Ti3W3Si4 (Amm2) was studied in hybrid DFT (HSE06), where its electronic density of states near the Fermi level (within about 0.2 eV) equals 0.457 states/eV per atom. Within DFT (PBEsol), LiSiNO (R3m) is found to have a polycrystalline shear modulus in the Voigt-Reuss-Hill approximation of 72.55 GPa, an E_VRH of 182.1 GPa, an elastic stiffness constant C11 of 349.6 GPa, an elastic stiffness constant C12 of 97.88 GPa and an elastic stiffness constant C13 of 30.37 GPa. Ta3Mn3Ir3AlTl2 (Imm2) was studied in hybrid DFT (HSE06), where its highest Γ-point phonon frequency of the simulation cell equals 334.3 cm^-1 and its E_mix (ref. TaMnIrAl and TaMnIrTl, both F-43m) equals -0.292 meV atom⁻¹. Within hybrid DFT (HSE06), RbLi2OCl (P4/mmm) is found to have an atomic volume of 20.1 Å³/atom.